First-principles data

[r2SCAN] cubic RuTi (Pm-3m), cadmium diffusing by the vacancy mechanism, on Ti's site, paired with a vacancy of Ti: Bader charge of Cd (at the transition state) = 0.07 e, magnetic moment of Cd (at the transition state) = 0 μB, relaxation volume (at the transition state) = 3.1 Å³, shortest Cd-Ru distance (at the transition state) = 2.73 Å, shortest Cd-Ti distance (at the transition state) = 3.01 Å
[r2SCAN] cubic HfN (Fm-3m), added Cd atom, having taken the site of one N, which it pushed off: Bader charge of Cd = -0.92 e, magnetic moment of Cd = 0 μB, relaxation volume = 29.5 Å³, shortest Cd-N distance = 2.03 Å, shortest Cd-Hf distance = 2.46 Å
[r2SCAN] zinc-blende CdTe (F-43m), vacancy of Te next to a vacancy of Te, charge +2: Bader charge of Cd (one atom 1.4 Å from the defect's centre) = 0.25 e, Bader charge of Te (mean over 2 atoms 3.2 Å from the defect's centre) = -0.61 e, Bader charge of Cd (one atom 4.0 Å from the defect's centre) = 0.44 e, Bader charge of Cd (mean over 2 atoms 4.4 Å from the defect's centre) = 0.57 e, Bader charge of Te (mean over 2 atoms 4.7 Å from the defect's centre) = -0.59 e, Bader charge of Cd (mean over 2 atoms 4.9 Å from the defect's centre) = 0.57 e
[r2SCAN] hexagonal TiB2 (P6/mmm), Cd_Ti center: Bader charge of Cd = 0.78 e, magnetic moment of Cd = 0 μB, relaxation volume = 6.7 Å³, shortest Cd-B distance = 2.44 Å, shortest Cd-Ti distance = 3.02 Å
[r2SCAN] cubic HfC (Fm-3m), Cd_C center: Bader charge of Cd = -0.53 e, magnetic moment of Cd = 0 μB, relaxation volume = 17.2 Å³, shortest Cd-Hf distance = 2.59 Å, shortest Cd-C distance = 3.28 Å
[r2SCAN] hexagonal TaSi2 (P6222), cadmium diffusing by the vacancy mechanism, on Si's site, paired with a vacancy of Si: Bader charge of Cd (in the lowest state) = -0.11 e, magnetic moment of Cd (in the lowest state) = 0 μB, relaxation volume (in the lowest state) = 7.3 Å³, shortest Cd-Si distance (in the lowest state) = 2.57 Å, shortest Cd-Ta distance (in the lowest state) = 2.74 Å